Calculated properties

lanthanum iron oxide in Imma was studied in r2SCAN meta-GGA, where its magnetic moment equals 0.98 μB per atom. In the lab, LaFeO3 (orthorhombic perovskite, Pnma) shows a saturation moment per atom of 0.0088 μB (single crystal, in a saturating field, weak ferromagnetic moment of canted antiferromagnet, bulk).

CrNiF6 in R-3 (ε_biax = -1% in the (0001) plane) was studied in GAM, where its magnetic moment equals 0.00 μB per atom.

RuCoPtPd in Pmmm was studied in PBEsol+SOC, where its magnetic moment equals 0.61 μB per atom.

FeCoMn4 in P2_1/m was studied in r2SCAN meta-GGA (remark: doubtful), where its magnetic moment equals 1.78 μB per atom.

Within N12, Co2Au6Ni in Fmmm is found to have a magnetic moment of 0.41 μB per atom.

HfFe5B2 in Immm was studied in DFT (PBEsol), where its magnetic moment equals 1.11 μB per atom.

Within PBEsol+SOC, Sc2MnIr2NiAl2 in P-4m2 is found to have a magnetic moment of 0.20 μB per atom.

Within LDA (VWN), UPdBi2 in P4/nmm is found to have a magnetic moment of 0.00 μB per atom.